With r2SCAN+rVV10, we obtain for an isolated Ti adatom on Ir(111) under 3% biaxial tensile strain (remark: the program warned about an electronic state) a nearest-neighbor Ir distance at the lowest-energy site of 2.37 angstrom, an adsorption height at the most stable site, measured from the clean surface's topmost atom of 1.66 angstrom, a QTAIM (Bader) charge at the minimum-energy site of 1.35 e, a size of the adatom's Hirshfeld spin moment at its lowest-energy binding site of 0.00 μ_B and an E_hcp − E_fcc of -0.335 eV.